First-principles data

formula	method	γ_int [J/m2]
ZrNi3 on GaN(0001)	r²SCAN	1.61
MgEr/α-Ga₂O₃(0001) Schottky junction	r²SCAN	-9.04
Er₅Si₃/Si(111) Schottky junction, with interfacial Pd	r²SCAN	0.13
ScIr2 on 3C-SiC(110)	r²SCAN	1.27
Sc₃CoC₄/diamond(110) Schottky junction	r²SCAN	3.37
TiSi2 on GaN(000-1)	r²SCAN	1.36
Pd2As on GaN(10-10)	r²SCAN	1.50
TiSi₂/CdS(10-10) Schottky junction	r²SCAN	0.58
VSi₂/Si(100) Schottky junction, with interfacial Y	r²SCAN	1.28
Tm on InGaP2(110)	r²SCAN	-3.59
IrSn/4H-SiC(0001) Schottky junction	r²SCAN	1.29
OsB₂/InGaAs₂(110) Schottky junction	r²SCAN	1.54
Cu/3C-SiC(110) Schottky junction	r²SCAN	2.44
WN on diamond(110)	r²SCAN	2.83
Au3Zn on GaP(110)	r²SCAN	0.77
Re₂P/β-Ga₂O₃(001) Schottky junction	r²SCAN	1.56
ScPd/AlSb(001) Schottky junction	r²SCAN	0.39
Ru₂B₃/GaAs(100) Schottky junction	r²SCAN	1.49
Nb₃Pt/In₂AsP(001) Schottky junction	r²SCAN	0.37
Al on AlN(0001)	r²SCAN	1.55
TiCr₂/AlGaSb₂(001) Schottky junction	r²SCAN	0.43
Mg₂Cu/Si(111) Schottky junction	r²SCAN	0.65
NbRh₃/CdTe(001) Schottky junction	r²SCAN	1.11
NbIr/GaN(0001) Schottky junction	r²SCAN	0.50
Ni₃Ga/6H-SiC(000-1) Schottky junction	r²SCAN	1.13
YSi/In₂AsP(001) Schottky junction	r²SCAN	-0.33
VPd3 on AlP(110)	r²SCAN	0.30
BeCu/Si(100) Schottky junction	r²SCAN	1.11
WP2 on GaN(000-1)	r²SCAN	1.99
Ir₂Si/AlN(10-10) Schottky junction	r²SCAN	1.75
ZrSi₂/diamond(100) Schottky junction	r²SCAN	3.26
Hf₂Au/N-terminated diamond(110) Schottky junction	r²SCAN	3.59